Compound & Space group & System & experiment & Functional & Result \\
\hline
germanium diselenide (GeSe2) & No. 122 & +2.4% (001) biaxial strain & unstrained GeSe2 (phase not stated): refractive index = 2.65 (at 589 nm, least principal value) & G0W0+BSE & n_BSE(589 nm) 2.653 \\
SbSe2 & No. 12 & - & - & rev-vdW-DF2 & volume per atom 27.0 Å³/atom \\
Ca4H6BrCl & C2/m & +3% uniaxial strain along [010] & - & DFT (PBEsol) & CBM effective mass 0.57 mₑ \\
Nb2MoSe4Te2 & No. 187 & - & - & TASK & calculated band gap 0.00 eV \\